DFT results

Compound & Case & Method & Remark & EB(Zr 3d) − EB(Zr 3d, perfect crystal) [eV] \\
\hline
m-ZrO₂ & fluorine atom occupying an oxygen lattice site adjacent to an oxygen vacancy defect, charge -1, on the O site with 4 Zr at 2.15 to 2.27 Å and the O site with 3 Zr at 2.05 to 2.16 Å, atom: Zr with 5 O at 2.10 to 2.25 Å and 1 F at 2.23 Å, 2.0 Å from the defect & PBEsol ΔSCF on r²SCAN geometries & such values missed their lab check, which had only other elements; less sure, as charge may have moved towards the hole & -2.19 \\